Compound & Case & Theory & Remark & Result \\
\hline
hydroxylated α-cristobalite SiO2(101) (single silanols, 4.9 OH/nm²) & band of the symmetric Si-Cl stretch of Cl bonded to Si (mixed with the motion of the slab's own bonds; skeletal bend at Si bonded to three Cl and O; one mode per cell) at the reacting site after the step O-H* + Si(nPr)Cl3 → O-SiCl3* + C3H8, 1.6 nm² surface cell & GGA-PBEsol & not checked against measurements; the product may have lower forms; less sure, as it couples to atoms that were held; rough, from few k-points & IR intensity per cell summed over both in-plane directions 0.8 km/mol \\
silicon (001) (clean, 2x1 reconstruction) & band of the Si-Si stretch of Si bonded to two Cl and two Si (mixed with the motion of the slab's own bonds; the lower in wavenumber of 2 such; one mode per cell) at the reacting site after the step SiCl2(g) → SiCl2* (at the two atoms of one dimer (bare Si and bare Si)), 2.4 nm² surface cell & r2SCAN+rVV10 & not checked against measurements; this method's intensities are noisy on Si and Ge, and weak ones by twofold or more; the product may have lower forms; less sure, as it couples to atoms that were held & out-of-plane IR intensity per cell 0.4 km/mol \\